Q: What does r2SCAN give for Co4La11Mg9 (space group Cmmm)?
A: The ΔHf is -0.05 eV/atom.

Q: What does r2SCAN give for BaTmNpO6 (space group P-31c)?
A: The ΔHf is -3.22 eV/atom.

Q: What does r2SCAN give for Ag3CaSc2 (space group P4/mmm)?
A: The ΔHf is -0.26 eV/atom.

Q: What does r2SCAN give for BRu2Si2Y2 (space group C2/m)?
A: The ΔHf is -0.90 eV/atom.